Simulation summary

Compound	Symmetry	Theory	Result
PdYLiSi	F-43m, #216	r²SCAN	orientation-averaged phonon thermal conductivity at 300 K 2.609 W/m·K; mean κ_lat of the monoisotopic crystal at T = 300 K 2.659 W/m·K
ordered LiMg0.5Zn0.5As	P-4m2, #115	PET-MAD-S 1.6 (machine-learned potential)	orientation-averaged phonon thermal conductivity at 300 K 5.083 W/m·K; phonon thermal conductivity κ_ph in the plane normal to c at 300 K 5.589 W/m·K; κ_ph ∥ c at 300 K 4.069 W/m·K; mean κ_lat of the monoisotopic crystal at T = 300 K 5.269 W/m·K